r2SCAN+rVV10 predicts that a-Hf₀.₈₇Lu₀.₁₃O₀.₇₇N₀.₇₇ (remark: a learned potential made the glass) has a density ρ of 9.953 g/cm³, a Young's modulus (Y) of 154 GPa, a mean number of nearest neighbours around a cation of 5.77, an average bond length of 2.150 Å and a ΔE_form of -2.69 eV per atom.
r2SCAN+rVV10 predicts that amorphous Zn39Si28W20Ga13 oxide (remark: a learned potential made the glass) has a density ρ of 4.741 g/cm³, a Young's modulus (Y) of 57.7 GPa, a mean number of nearest neighbours around a cation of 4.29, an average bond length of 1.834 Å and a ΔE_form of -2.23 eV per atom.
r²SCAN predicts that Fe₅₇Co₂₀B₂₃ metallic glass (at.%) (remark: a learned potential made the glass) has a density ρ of 7.529 g/cm³, an average coordination number of 12.2, an average bond length of 2.444 Å and a ΔE_form of 0.00451 eV per atom.
r2SCAN+rVV10 gives a-Si₀.₉Mg₀.₁O₁.₀₅N₀.₅₇ (remark: a learned potential made the glass) a density ρ of 2.581 g/cm³, a Young's modulus (Y) of 121 GPa, a mean number of nearest neighbours around a cation of 4.04, an average bond length of 1.719 Å and a ΔE_form of -2.19 eV per atom.
r2SCAN+rVV10 gives a-Ge₃₂As₁₆Se₅₂ (at.%) (remark: a learned potential made the glass) a density ρ of 4.491 g/cm³, a Young's modulus (Y) of 21.0 GPa, an average coordination number of 2.80, an average bond length of 2.423 Å and a ΔE_form of -0.127 eV per atom.
r2SCAN+rVV10 predicts that a-SnO₂-ZnO (molar ratio 80:20) (remark: a learned potential made the glass) has a density ρ of 6.489 g/cm³, a Young's modulus (Y) of 120 GPa, a mean number of nearest neighbours around a cation of 5.61, an average bond length of 2.058 Å and a ΔE_form of -1.72 eV per atom.
r2SCAN+rVV10 gives a-Sb₅Te₅₆Se₃₉ (at.%) (remark: a learned potential made the glass) a density ρ of 5.367 g/cm³, a Young's modulus (Y) of 18.3 GPa, an average coordination number of 2.25, an average bond length of 2.683 Å and a ΔE_form of 0.0808 eV per atom.
r²SCAN predicts that Zr₅₃Nb₁₄Si₂₅B₈ metallic glass (at.%) (remark: a learned potential made the glass) has a density ρ of 6.093 g/cm³, an average coordination number of 11.6, an average bond length of 2.988 Å and a ΔE_form of -0.397 eV per atom.
r²SCAN gives amorphous Fe67P19Co14 (remark: a learned potential made the glass) a density ρ of 7.305 g/cm³, an average coordination number of 12.2, an average bond length of 2.554 Å and a ΔE_form of -0.102 eV per atom.
a learned potential predicts that a-SiO₂–Y₂O₃–Al₂O₃ (71 mol% SiO₂, 23.2 mol% Y₂O₃, 5.8 mol% Al₂O₃) has a density ρ of 3.402 g/cm³, a number density (ρ_N) of 72.64 atoms/nm³ and a mean cation co-ordination number of 4.931.
r2SCAN+rVV10 predicts that a-Si₀.₆Al₀.₄O₁.₀₆N₀.₅ (remark: a learned potential made the glass) has a density ρ of 2.831 g/cm³, a Young's modulus (Y) of 142 GPa, a mean number of nearest neighbours around a cation of 4.13, an average bond length of 1.738 Å and a ΔE_form of -2.37 eV per atom.
r2SCAN+rVV10 predicts that a-ZrO₂–TiO₂–La₂O₃ (52.1 mol% ZrO₂, 43.8 mol% TiO₂, 4.2 mol% La₂O₃) (remark: a learned potential made the glass) has a density ρ of 5.001 g/cm³, a Young's modulus (Y) of 125 GPa, a mean number of nearest neighbours around a cation of 6.28, an average bond length of 2.106 Å and a ΔE_form of -3.54 eV per atom.